When LiSr2NSe [P4/mmm, #123] is calculated with LDA (remark: doubtful: the gap is so narrow that the bands may be crossed or inverted), the calculated band-gap energy is 0.1 eV. When Sc3SbGa4O12 [P2, #3] is calculated with HSE06+BSE, the ground-state direct-exciton binding energy is 0.621 eV, the first bright exciton energy E_X is 3.422 eV and the n at 589 nm including e–h interaction is 2.137. When zinc-blende CdSe ((110) in-plane biaxial strain of -3%, no out-of-plane cell relaxation) is calculated with PET-OMat-S (machine-learned potential) (remark: without LO-TO splitting), the highest phonon wavenumber at q = 0 (without LO–TO splitting) is 175 cm^-1. Experimentally, unstrained CdSe (zincblende, F-43m) has a zone-centre TO phonon of 169 cm⁻¹ (300 K). We ran r2SCAN on Mg2CdTeSe2 [Cc] and found that its orientationally averaged electronic relative permittivity ε_r,∞ is 5.152 and its n_∞ (orientational average) is 2.270. When SnZnTe2 [R3m, #160] is calculated with EV93 (remark: doubtful), the orientationally averaged electronic relative permittivity ε_r,∞ is 10.18 and the n_∞ (orientational average) is 3.191. When LiRhF4 [Cmmm, #65] ([010] axis strained uniaxially by +2.4%) is calculated with HSE06, the a is 6.447 Å, the b is 7.213 Å, the lattice parameter c is 3.031 Å, the D_calc is 4.379 g/cm^3, the average nearest-neighbor distance is 1.970 Å and the shortest F nearest-neighbour distance is 1.955 Å. We ran r2SCAN on Zr2TiCu [P4/mmm] (+3% biaxial strain in the (100) plane, other dimensions held) and found that its average nearest-neighbor distance is 2.956 Å, its shortest Cu nearest-neighbour distance is 2.913 Å and its longest Cu–X distance (X = first-shell neighbor) is 3.191 Å. When Nb4Au [C2/m, #12] is calculated with MACE-MPA-0 (machine-learned potential), the average volume per atom is 18 A^3/atom.